Simulation summary

With r²SCAN+rVV10, we obtain for HoNaSe2(10-14) in R-3m (outermost layer HoNaSe2, subsurface HoNaSe2) a surface energy per unit area of 0.6 J m-2.

Calculations on L10 CuNi(101) in P4/mmm (outermost layer CuNi, subsurface CuNi) with r2SCAN meta-GGA yield an electron work function of 4.9 eV.

With HSE06 hybrid DFT, we obtain for Al vacancy in AgZn2AlTe4 in I-42m (remark: further charges may be stable) an acceptor level (−1/0) above Ev of 0.70 eV, an acceptor level (−1/0) below Ec of 1.38 eV, a double acceptor level (−2/−1) above Ev of 0.97 eV, a double acceptor level (−2/−1) below Ec of 1.11 eV, a triple acceptor level (−3/−2) above Ev of 1.33 eV and a triple acceptor level (−3/−2) below Ec of 0.75 eV.

Calculations on a vacant Ga site (VGa) in Ga4Sb3As in P-43m (in the growth that favours it most) with r²SCAN+rVV10 with HSE06 band edges (remark: further charges may be stable) yield a ΔHf (EF = E_VBM + Eg/2) of 2.21 eV.

Calculations on GaSr2Si3(001) in Pmm2 (outermost layer a half-occupied layer of Sr, subsurface Ga and, on the other side, outermost layer a half-occupied layer of Sr, subsurface Si, Si, Sr and Si) with r2SCAN meta-GGA yield a mean specific surface energy of 0.77 J m-2 and a mean tensile surface stress averaged over in-plane directions of 0.9 N/m.

Calculations on Mg incorporated on the Zr sublattice next to Cl incorporated on the O sublattice (MgZr–ClO) in monoclinic ZrO2 in P21/c with PBE0 (remark: the host may rearrange around Cl_O(+3)) yield a binding energy of the complex ((Cl_{O}–Mg_{Zr})••• from Cl_{O}••• + Mg_{Zr}×, positive = bound) of 1.56 eV.

With HSE06 hybrid DFT, we obtain for Ir2S3(001) in Pbcn (outermost layer a half-occupied layer of S, subsurface S and Ir, from the bulk band edges) an electron affinity of 4.7 eV.

With r2SCAN meta-GGA, we obtain for the (100) surface of NiZnSb in F-43m (ending in ZnSb over Ni) an electron work function of 4.5 eV.

Calculations on the (102) surface of InSbS3 in Pnma (ending in S over InSbS) with r²SCAN+rVV10 yield a surface energy per unit area of 0.4 J m-2.

With r²SCAN with HSE06 band edges, we obtain for Si incorporated on the vanadium sublattice (Si_{V}) in VYO4 in Cmcm (remark: further charges may be stable) a ZPL position for electron capture by a center of charge 0 of 3.66 eV, a structural relaxation energy after a defect of charge 0 captures an electron of 0.85 eV, an average vibrational quantum for electron capture by a centre of charge 0 of 61 meV, a lower bound on the electron–phonon coupling strength (Huang–Rhys S) for electron capture at defect charge 0 of 14.0, a classical electron capture barrier for charge state 0 of 2.30 eV and a PL band maximum ħω_max for radiative capture of a CBM electron in charge state 0 of 2.80 eV.

With r2SCAN meta-GGA, we obtain for C incorporated on the N sublattice next to B incorporated on the Al sublattice (CN–BAl) in wurtzite AlN in P63mc an E(d = 3.08 Å) − E(nearest pair) for q = -1 (lowest found) of 0.78 eV, an E(d = 3.64 Å) − E(nearest pair) for q = -1 (lowest found) of 0.53 eV and an E(d = 4.37 Å) − E(nearest pair) for q = -1 (lowest found) of 0.44 eV.

With r2SCAN meta-GGA, we obtain for Ga5Mg2(100) in I4/mmm (outermost layer MgGa, subsurface 3 Ga) a Δz of surface Mg (positive away from the slab center) of -0.08 Å and a Δz of surface Ga (positive away from the slab center) of -0.27 Å.

Calculations on S on As's site in ZnGa4As4S in R3m (site 3a at 0 0 0.95) with r²SCAN with HSE06 band edges yield a donor level (0/+1) above Ev of 1.42 eV and a donor level (0/+1) below Ec of 0.01 eV.

Calculations on Ca and Te on each other's sites in double perovskite Ca3TeO6 (charge: 0) with r2SCAN meta-GGA yield an energy required to interchange two atoms on nearby lattice sites of 5.51 eV.

With r2SCAN meta-GGA, we obtain for NbTiBa2O6(111) in Fm-3m (outermost layer a half-occupied layer of Ti, subsurface BaO3) a surface energy per unit area of 1.5 J m-2.

Calculations on vanadium incorporated on the Si sublattice in Ba2SiSe4 in P21/m with HSE06 hybrid DFT yield a donor level (0/+1) above Ev of 0.81 eV, a donor level (0/+1) below Ec of 2.44 eV, an acceptor level (−1/0) above Ev of 1.49 eV, an acceptor level (−1/0) below Ec of 1.76 eV, a double acceptor level (−2/−1) above Ev of 2.90 eV and a double acceptor level (−2/−1) below Ec of 0.35 eV.

Calculations on Ga2GeS(110) in I-42d (outermost layer Ga2GeS, subsurface Ga2GeS, from the bulk band edges) with r2SCAN meta-GGA yield an ionization potential (IP) of 5.2 eV.

Calculations on a dilute Cu solute in SnZrTe in P4/nmm with r2SCAN meta-GGA (remark: it replaces Sn; with a chemical potential of -0.2 eV for the replaced atom) yield a solution energy referenced to the solute's elemental chemical potential of 0.19 eV.

Calculations on Zr incorporated on the Lu sublattice (ZrLu) in NbLuO4 in P2/c with HSE06 hybrid DFT (remark: further charges may be stable) yield a donor level (0/+1) above Ev of 4.15 eV and a donor level (0/+1) below Ec of 0.83 eV.

With r2SCAN meta-GGA, we obtain for the (100) surface of FeB-type TiSi in Pnma (ending in Ti over Si) an electron work function of 2.9 eV.

With r²SCAN with HSE06 band edges, we obtain for Cl incorporated on the O sublattice (ClO) in Li2O2 in C2/m (in equilibrium with the phases into which the crystal would decompose) an E_f(q = +1, EF = E_VBM) of 1.35 eV, an E_f(q = 0, EF = E_VBM) of 2.46 eV and an E_f(q = -1, EF = E_VBM) of 5.09 eV.

Calculations on CoFe5(110) in Cmmm (outermost layer Fe, subsurface Fe and Co) with r2SCAN meta-GGA yield an electron work function of 4.1 eV.

With r²SCAN+rVV10 with HSE06 band edges, we obtain for Nd incorporated on the Sr sublattice (NdSr) in antiperovskite SnSr3O in Pm-3m (in the growth that favours it most) an E_f(q = +1, EF = E_VBM) of 0.05 eV and an E_f(q = 0, EF = E_VBM) of 0.21 eV.

With HSE06 hybrid DFT, we obtain for the (010) surface of C6H4Cl2CuN2S in P21/m (ending in Cl over Cu, from the bulk band edges) an electron affinity of 4.8 eV.